Q: What does r²SCAN give for MgCdGe2P4 [I-4] (remark: signs depend on the cell's orientation)?
A: The second-harmonic coefficient (d14) is 85.4 pm/V and the second-harmonic coefficient (d31) is 3.83 pm/V.

Task: estimate the r2SCAN+rVV10 result for chalcopyrite CuGaTe2 (at a temperature of 600 K).
Answer: lattice thermal conductivity 5.6 W/(m K), isotopically pure lattice thermal conductivity 5.6 W/(m K), lattice thermal conductivity in 100 nm grains 3.1 W/(m K), lattice thermal diffusivity 3.7 mm²/s, isochoric heat capacity 1.52 MJ/(m³ K) and heat capacity weighted anharmonic linewidth percent of frequency 3.0

Q: What does r²SCAN give for Ba2Sc2O5 [C2/c]?
A: The electron Frohlich coupling is 2.99, the electron polaron binding is 156 meV, the electron polaron mass is 1.3 m_e, the hole Frohlich coupling is 6.65 and the mean longitudinal polar phonon is 50 meV.

Task: estimate the HSE06+SOC result for electron transport in CuAlTeS [Cc].
Answer: Seebeck coefficient at 900 K (doping 1e+18 per cm³) -639 μV/K, Seebeck coefficient at 900 K (doping 1e+19 per cm³) -442 μV/K, Seebeck coefficient at 900 K (doping 1e+20 per cm³) -252 μV/K and Seebeck coefficient at 900 K (doping 1e+21 per cm³) -104 μV/K

Q: What does r²SCAN give for CuGe [P63/mmc]?
A: The phonon-limited resistivity at 300 K is 9.9 μΩ cm.

Task: estimate the r²SCAN result for SrCaNF [R3m].
Answer: largest Pockels coefficient 6.97 pm/V, largest n3r 68.5 pm/V and largest n3r over the permittivity along the field 5.14 pm/V

Q: What does r2SCAN+rVV10 give for MgSb4Te7 [P-3m1]?
A: The highest phonon frequency is 241 cm-1, the highest longitudinal phonon frequency at gamma is 241 cm-1, the mean phonon frequency is 97 cm-1, the Debye temperature of the mean phonon frequency is 187 K, the widest phonon gap is 0 cm-1 and the zero point energy is 18.1 meV/atom.

Q: What does HSE06+SOC give for electron transport in Ge8Se7S [P-1]?
A: The Seebeck coefficient at 900 K (doping 1e+18 per cm³) is -672 μV/K, the Seebeck coefficient at 900 K (doping 1e+19 per cm³) is -474 μV/K, the Seebeck coefficient at 900 K (doping 1e+20 per cm³) is -278 μV/K and the Seebeck coefficient at 900 K (doping 1e+21 per cm³) is -93 μV/K.

Q: What does r2SCAN+rVV10 give for SnTaF7 [P21/m] (remark: has imaginary modes; without LO-TO splitting)?
A: The highest zone-center phonon frequency is 669 cm-1.

Task: estimate the r2SCAN+SOC result for Cu3TaTe2Se2 [Cmm2].
Answer: undoped carriers of each sign (900 K) 5.9e+16 per cm³

Task: estimate the r²SCAN result for NaMgCl3 [R-3] (at 300 K).
Answer: median free path (heat carriers) 12 nm, median speed (heat carriers) 2.3 km/s and median lifetime (heat carriers) 4.2 ps

Q: What does r²SCAN give for PdAsSe [P213]?
A: The plasma energy is 3.6 eV, the root mean square Fermi speed is 0.39 ×10⁶ m/s, the coupling weighted logarithmic mean phonon energy is 16 meV, the coupling weighted root mean square phonon energy is 19 meV, the lambda times mean square phonon energy is 170 meV² and the phonon energy below which half of lambda lies is 17 meV.